DFT results

formula  case  theory  remark  result
amorphous SiBCN network in which 8% of the atoms are hydrogen (simulation cell Si28B24N54C8H10)  reaction Si-N + NH3 → Si-NH2 + H-N of one molecule with one Si-N bond, search over bonds of this kind, lowest result  r²SCAN+rVV10  barely checked against measurements; the glass is a bond-switching model; this glass's gap and easiest reactions may be those of defects; probably about 0.2 eV too low, to judge by coupled cluster on molecules  energy of the transition state with respect to the separated reactants (free molecule and glass) -0.75 eV
NH3 adsorbed on bare rutile GeO2(110)  coverage 0.93 per nm², intact  r²SCAN+rVV10  -  shortest bond from adsorbate N to surface Ge 2.03 Å; N-H(ads)···O hydrogen bond length (shortest, H···O) 2.10 Å; largest adsorption-induced change in N-H bond length 0.016 Å
amorphous In-Ga-Zn oxide (In:Ga:Zn = 2:2:1)  Ga atom (bonded to 4 O; 2.29 Å from the defect) at interstitial H (charge +1; as a hydroxyl; nearest metals Ga at 2.3 Å, Ga at 2.3 Å, Zn at 2.4 Å, Zn at 2.5 Å and In at 2.6 Å)  LAK on r²SCAN geometries  such values missed their lab check; a learned potential made the glass; includes a lasting rearrangement of the glass  gallium-71 quadrupolar coupling C_Q 24.5 MHz
CH2CO* → CH2* + CO* on Ni-terminated δ-Ni2Si(100) (b < a < c)  -  RPBE//rev-vdW-DF2  not checked against measurements  surface reaction energy ΔE, each adsorbate in its own cell -0.68 eV
Pca2₁ HfO2 with an uncompensated oxygen-vacancy concentration of 3.12% of the O sublattice  (001) thin film biaxially strained by -2%, Hf32O62 simulation cell, single-domain state, x_1 along the long axis, x_3 along P measured from fluorite  r2SCAN meta-GGA  not checked against measurements  second-order elastic constant C44 100 GPa; second-order elastic constant C55 105 GPa; second-order elastic constant C66 155 GPa
aqueous oxidation of the Si-Si bond of SiH(OSiH3)2-SiH3 (a cluster model of silicon's native oxide) by HO2⁻  3 extra explicit H2O, [etchant] = 1 M, multistep oxidation pathway  PBE0-D3(BJ)/SMD//B3LYP-D4  this method missed its lab check; no saddle was found, so a constrained structure stands in for it; in ωB97M-V/SMD it lies below a neighboring minimum, so is no barrier from that side  Gibbs energy of activation Δ‡G for TS1 measured from the isolated reactants (formation of the Si-O bond, 25 °C) 23.9 kJ mol⁻¹
bare Cu(111)  B atom (in BBr2; bonded to 2 Br, and to 3 Cu of the surface) of reacted BBr3 (split into BBr2 (on Cu) and Br (on Cu)), coverage 1.14 per nm²  r²SCAN ΔSCF on r²SCAN+rVV10 geometries  its lab check passed, but had no case like this; other products may be lower  boron 1s electron binding energy below the Fermi level after calibration against a single experimental peak 189.98 eV
one iridium atom on an unsupported 1T-HfSe2 monolayer with two selenium vacancies, one on each side, at the closest possible distance  -  RPBE on r²SCAN+rVV10 geometries  the same calculation in r2SCAN+rVV10 missed its lab check; the empty opening is metastable  binding energy at the most stable site, relative to the free atom (positive = bound) 7.46 eV; transition-state energy relative to the isolated atom, for passage through the sheet -5.86 eV; energy of the most strongly bound site measured from the adatom state on the pristine sheet -3.16 eV; energy relative to an adatom on the pristine sheet at the transition state for passing through -1.56 eV